Formula; Case; Functional; Remark; Result
bilayer of GaSe-type GaInSe2 (Se-In-Ga-Se from the bottom) on SnSe2 in AbC BccB stacking; sites lettered from the bottom, anions in capitals, strained to a common lattice; r2SCAN+rVV10; not checked against measurements; "energy relative to AbC AbbA stacking 0.70 meV per unit cell; vertical separation between the closest atomic planes of neighboring layers 3.180 angstrom; potential step ΔV (upper minus lower vacuum) 318.3 mV; ω_shear (rigid layers) 13.3 cm-1; interlayer breathing mode of rigid layers 25.3 cm-1; interlayer charge transfer (electrons moved from the lower to the upper layer) -1.31 ×10¹² cm⁻²"
bilayer of GaSe-type Ga2SSe (Se-Ga-Ga-S from the bottom) on PtSe2 in AbC BccB stacking; sites lettered from the bottom, anions in capitals, strained to a common lattice; LDA; not checked against measurements; "energy relative to AbC AbbA stacking 1.67 meV per unit cell; vertical separation between the closest atomic planes of neighboring layers 3.035 angstrom; potential step ΔV (upper minus lower vacuum) -79.3 mV; ω_shear (rigid layers) 14.3 cm-1; interlayer breathing mode of rigid layers 28.1 cm-1"
bilayer of GaSe-type Ga2SeTe (Te-Ga-Ga-Se from the bottom) on SnSe2 in AbC CaaC stacking; sites lettered from the bottom, anions in capitals, strained to a common lattice; HSE06-D3(BJ) on r2SCAN+rVV10 geometries; "not checked against measurements; sensitive to the layer spacing, which this method didn't relax"; energy relative to AbC AbbA stacking 146.76 meV per unit cell
bilayer of GaSe-type Ga2SeTe (Se-Ga-Ga-Te from the bottom) on ZrSe2 midway between AbC AbbA and AbC BccB stacking; sites lettered from the bottom, anions in capitals, strained to a common lattice; rev-vdW-DF2; "not checked against measurements; rough, as the gap is nearly or fully closed; sensitive to the choice of valence shells"; "energy relative to AbC AbbA stacking 28.68 meV per unit cell; vertical separation between the closest atomic planes of neighboring layers 3.220 angstrom"
a parallel bilayer of GaSe-type InS on SnSe2 midway between AbC AbbA and AbC BccB stacking; sites lettered from the bottom, anions in capitals, strained to a common lattice; r2SCAN+rVV10; not checked against measurements; "energy relative to AbC AbbA stacking 17.06 meV per unit cell; vertical separation between the closest atomic planes of neighboring layers 3.219 angstrom; potential step ΔV (upper minus lower vacuum) 3.6 mV"
bilayer of GaSe-type Ga2SSe (S-Ga-Ga-Se from the bottom) on HfS2 in AbC CaaC stacking; sites lettered from the bottom, anions in capitals, strained to a common lattice; optB86b-vdW; "not checked against measurements; sensitive to the choice of valence shells"; "energy relative to AbC AbbA stacking 73.60 meV per unit cell; vertical separation between the closest atomic planes of neighboring layers 3.606 angstrom"
parallel bilayer of GaSe-type AlS on PtS2 in AbC CaaC stacking; sites lettered from the bottom, anions in capitals, strained to a common lattice; LDA; not checked against measurements; "energy relative to AbC AbbA stacking 62.38 meV per unit cell; vertical separation between the closest atomic planes of neighboring layers 3.655 angstrom; potential step ΔV (upper minus lower vacuum) 76.5 mV"
parallel bilayer of GaSe-type AlS on HfS2 in AbC CaaC stacking; sites lettered from the bottom, anions in capitals, strained to a common lattice; r2SCAN+rVV10; not checked against measurements; "energy relative to AbC AbbA stacking 64.42 meV per unit cell; vertical separation between the closest atomic planes of neighboring layers 3.693 angstrom; potential step ΔV (upper minus lower vacuum) 105.0 mV"
parallel bilayer of GaSe-type InS on ZrSe2 with its upper layer shifted 7/12 of the cell's long diagonal from AbC CaaC stacking; sites lettered from the bottom, anions in capitals, strained to a common lattice, AbC AbbA is at 1/3; r2SCAN+rVV10; not checked against measurements; "energy relative to AbC AbbA stacking 19.67 meV per unit cell; vertical separation between the closest atomic planes of neighboring layers 3.198 angstrom; potential step ΔV (upper minus lower vacuum) -20.4 mV"
bilayer of GaSe-type GaInS2 (S-In-Ga-S from the bottom) on ZrS2 in AbC CaaC stacking; sites lettered from the bottom, anions in capitals, strained to a common lattice; HSE06-D3(BJ) on r2SCAN+rVV10 geometries; "not checked against measurements; sensitive to the layer spacing, which this method didn't relax"; energy relative to AbC AbbA stacking 109.33 meV per unit cell